First-principles data

crystal & functional & valence offset (film less substrate) [eV] & conduction offset (film less substrate) [eV] \\
\hline
I4/mmm Cs2HgO2(001) on F-43m InAs(110), fit 2 & r2SCAN+rVV10 with HSE06 band edges & 0.489 & 3.61 \\